First-principles data

* the reaction MoF6* + AlH2* → MoF5* + AlH2F* on Mo(110): optB88-vdW//rev-vdW-DF2 (remark: this method puts whole depositions too far uphill; an adsorbed state has a lower form, perhaps behind a barrier) Δ_rE for separately adsorbed species -2.59 eV
* 4H-SiC(000-1) with all other sites capped by H, reaction SiHCl(g) → SiHCl* (addition to dangling bonds; one Si atom bonds to the bare site) at a bare C atom, neighbouring C site occupied by H, cell area 0.98 nm²: r2SCAN+rVV10 (remark: not checked against measurements) energy of reaction, from isolated reactants to product -3.15 eV
* the reaction Co(tmeda)Cl2* → CoCl2* + tmeda* on Si-terminated CoSi2(111), tmeda: tetramethylethylenediamine: rev-vdW-DF2 (remark: this method puts whole depositions too far uphill) Δ_rE for separately adsorbed species -1.14 eV
* a-InGaZnO4 with a surface OH coverage of 6.9 per nm², reaction O-H* + Ru(EtCp)2 → O-Ru(EtCp)* + EtCpH (Ru(EtCp)2 = bis(ethylcyclopentadienyl)ruthenium) at a full inhibitor layer of butanethiol (bound by BuSH + OH* → C4H9S* + H2O; 5.2 per nm²), less one molecule per cell,, 1.16 nm² supercell: optB88-vdW//r2SCAN+rVV10 (remark: not checked against measurements; one patch of a glass that a learned potential made; the reference layer relaxed to a lower form; the slab has a lower form) reaction energy between isolated reactants and isolated products 2.02 eV